We ran r2SCAN on AlCaPt2Sc [I-4m2] and found that its density of states N(E) averaged over approximately EF ± 0.4 eV is 0.528 states/eV per atom.
When Co3In [Pm-3m] is calculated with MS0, the magnetic moment is 1.1 μ_B/atom.
We ran r2SCAN on Au3InSc4(11-20) surface [R-3m] (9.6 Å film) and found that its E_surf is 1.1 J/m^2.
We ran PBEsol on the (110) surface of CeHg [Pm-3m] (8.0 Å film) and found that its E_surf is 0.9 J/m^2.
We ran PBEsol on NiO2Te [R-3m] and found that its density of states N(E) averaged over approximately EF ± 0.4 eV is 0.550 states/eV per atom and its largest on-site spin moment is 1.247 Bohr magnetons.
We ran MGGAC on a slab model of the (110) surface of GaInLaY (about 8 Å thick, with Sn for the outermost In) and found that its density of states N(E) averaged over approximately EF ± 0.2 eV is 0.569 states/eV per atom.
We ran WC on Mo3WRh8 [Cm] and found that its density of states N(E) averaged over approximately EF ± 0.4 eV is 0.780 states/eV per atom.
When a Hg_In center (site 1 of 2) in AsInPd3 [P1] (1 in 6) is calculated with r2SCAN, the ΔE_sub is 0.9 eV.
We ran r2SCAN on Ge5SSe3Te(11-20) surface [R3m] (4.0 Å film) and found that its E_surf is 0.2 J/m^2.
When CaMgSe2 [Amm2] is calculated with MS1, the mean atomic volume is 29 Å³ per atom.
When a Fe_In center (site 3 of 3) in As4In6NP [C2] (1 in 24) is calculated with HSE06 (remark: doubtful: it includes the strain energy of another functional's geometry), the ΔE_sub is 0.7 eV.
When the (010) surface of Ti2W [P21/m] (8.9 Å film) is calculated with HSE06 (remark: doubtful: it includes the strain energy of another functional's geometry), the E_surf is 2.3 J/m^2.
We ran HSE06 on AlInLa2Pd4(10-10) surface [P-3m1] (11.7 Å film) (remark: doubtful: it includes the strain energy of another functional's geometry) and found that its E_surf is 1.3 J/m^2.
We ran r2SCAN on a neutral Fe vacancy in CaFeSn3 [I4mm] (25-atom cell) and found that its average outward displacement of the defect's nearest neighbors is -0.220 Å and its largest displacement magnitude among host-lattice atoms is 0.336 Å.
We ran HSE03 on AuCaZn3(1 0 0) surface [I4mm] (8.1 Å film) (remark: doubtful: it includes the strain energy of another functional's geometry) and found that its E_surf is 0.8 J/m^2.
When a Zr_Al center in D03 AlCu3 (1 in 8) is calculated with MS-PBEl (remark: doubtful: it includes the strain energy of another functional's geometry), the ΔE_sub is 1.2 eV.
We ran r2SCAN on a slab model of the (001) surface of Ir2SiZr (about 10 Å thick (on the ordered crystal's own axes), with Co for the outermost Ir) (remark: doubtful) and found that its WF is 3.9 eV.
We ran r2SCAN on MgSc6SnN8 [P-42m] and found that its cell length a is 4.879 Å and its c-axis length is 9.679 Å.
When AlCSc2Zr [P4/mmm] is calculated with LDA, the density of states N(E) averaged over approximately EF ± 0.4 eV is 0.423 states/eV per atom.
We ran LDA on GeY(0 0 1) surface [I4_1/amd] (10.6 Å film) and found that its WF is 3.0 eV.
When As substituting for Fe (next to 4 Fe and 4 Si) in Fe3Si [Fm-3m] (1 in 24) is calculated with HSE06, the density of states N(E) averaged over approximately EF ± 0.4 eV is 0.278 states/eV per atom, the spin polarization near the Fermi level is -19.50 %, the total magnetic moment per cell is 59.37 Bohr magnetons and the largest on-site spin moment is 3.083 Bohr magnetons.
When a Cr_Zn center in stannite-type copper zinc tin sulphide (1 in 5) is calculated with r2SCAN, the total magnetic moment per cell is 4 Bohr magnetons and the largest on-site spin moment is 3.439 Bohr magnetons.
When a W_Cu center in CuBC4N4 (copper(I) tetracyanoborate) [P-43m] (1 in 4) is calculated with r2SCAN, the cell length a is 5.398 Å, the avg. dopant–NN distance (4 neighbors) is 1.945 Å and the per-atom volume change ΔV/V0 is 0.706 %.
When CrN6W5 [P3m1] is calculated with SOGGA11, the density of states N(E) averaged over approximately EF ± 0.4 eV is 0.650 states/eV per atom, the spin polarization near the Fermi level is 4.87 % and the largest on-site spin moment is 1.687 Bohr magnetons.
When a neutral Vac_Y center (next to 1 Ga, 3 Se and 2 Te) in GaSe2TeY4 [P2/m] (32-atom cell, from the pure elements) is calculated with PBEsol, the energy of formation is 2.0 eV.
When a W_Zn center in β-zinc molybdenum oxide (1 in 4) is calculated with r2SCAN (remark: doubtful), the ΔE_sub is 0.5 eV.
We ran LDA on Al2NbNi [I-4m2] and found that its density of states N(E) averaged over approximately EF ± 0.4 eV is 0.818 states/eV per atom.
We ran optB88-vdW on ScCoAl5 [P4/mmm] and found that its density of states N(E) averaged over approximately EF ± 0.4 eV is 0.335 states/eV per atom.
We ran HSE06 on CdO2Zn [Pna2_1] and found that its computed smallest valence-to-conduction band gap at the same k-point is 1.613 eV.
When AlB7N4P4 [Cm] is calculated with r²SCAN+D3(BJ), the density of states N(E) averaged over approximately EF ± 0.4 eV is 0.062 states/eV per atom.
We ran MACE-MPA-0 (machine-learned potential) on SSe3Ta8 [I4mm] (remark: doubtful: it includes the strain energy of another functional's geometry) and found that its formation energy is -0.5 eV atom⁻¹.
We ran TM on a neutral Li interstitial in Y3AlO6 [R-3] (40-atom cell, from the pure elements) (remark: doubtful: it includes the strain energy of another functional's geometry) and found that its energy of formation is 1.7 eV.